Simulation summary

CuNiO2 in C2/m, +1% (001) biaxial strain
functional: r2SCAN+rVV10
remark: doubtful
largest on-site spin moment: 1.556 Bohr magnetons
E(ε) − E(0): 1.729 meV/atom
average in-plane stress (σxx + σyy)/2 (tensile > 0): 2.934 GPa

Cu3VSe3Te in R3m
functional: LDA+U
B0: 40 GPa

V3GaO6 in R3
functional: PBEsol
remark: without LO-TO splitting
highest Γ-point phonon frequency: 602 cm-1

aluminium niobate in I-4m2, initial space group Imm2
functional: PBEsol
total energy with respect to the I-4m2 structure: 0.00 meV/atom

MgYPd2 in Fm-3m
functional: HSE06
calculated band gap: 0.00 eV

Li2PbGeTe4 in I-42m
functional: HSE06
calculated band gap: 1.11 eV

YNi2GeSb in I4mm
functional: rSCAN
remark: doubtful: it includes the strain energy of another functional's geometry
enthalpy of formation: -0.66 eV atom⁻¹

SrPtO3 in Cmcm
functional: LDA
enthalpy of formation: -1.94 eV atom⁻¹

TaFeCoSi in F-43m
functional: BEEF-vdW
net spin moment: 0.50 μ_B/atom

CrPt5 in P4/mmm
functional: PBEsol
remark: without LO-TO splitting
highest Γ-point phonon frequency: 274 cm-1

Na2YAgIBr5 in P1
functional: HSE06
remark: doubtful: the cell and its end members may not have kept one structure
energy of mixing ΔE_mix (reference states: Na2YAgI6 and Na2YAgBr6, both in space group R3): -4.040 meV/atom

Cd4SSe2Te in Pmm2
functional: HISS
calculated band gap: 1.72 eV

W3Mo in P4/mmm
functional: r²SCAN
B0: 308 GPa

Pt3Al in Pm-3m, +0.8% (110) biaxial strain
functional: LDA
volume per atom: 14.4 Å³/atom

Ti3S2Se4 in P-3m1
functional: rVV10
enthalpy of formation: -1.20 eV atom⁻¹

AuAlSe2 in P42/m
functional: vdW-DF2
frequency of the lowest Γ-point optical mode (negative values denote imaginary frequencies): 40.43 cm-1

Cd2Zn2S3Te in R3m
functional: PBEsol
remark: without LO-TO splitting
highest Γ-point phonon frequency: 325 cm-1

CaScNi2As2 in P-3m1
functional: MS2
near-Fermi-level density of states (DOS, window half-width ≈ 0.2 eV): 0.613 states/eV per atom

EuAgSF in P4/nmm
functional: SevenNet-l3i5 (machine-learned potential)
enthalpy of formation: -1.99 eV atom⁻¹

Ca2Ir in Fm-3m
functional: PBEsol
B0: 52 GPa

Pb2CdSnTe4 in R-3m
functional: OFR2
remark: doubtful: it includes the strain energy of another functional's geometry
enthalpy of formation: -0.38 eV atom⁻¹

SrCa3Mg2Se6 in C2
functional: r²SCAN
remark: doubtful: the cell and its end members may not have kept one structure
energy of mixing ΔE_mix (reference states: Ca2MgSe3 and Sr2MgSe3, both in space group Immm): 5.288 meV/atom

V2WTa2 in R-3m, lattice parameters set to V2WMo2 values
functional: HSE06
calculated band gap: 0.00 eV

ScAgTe2 in R3m
functional: GW (G0W0 from r2SCAN)
calculated minimum direct energy gap: 2.118 eV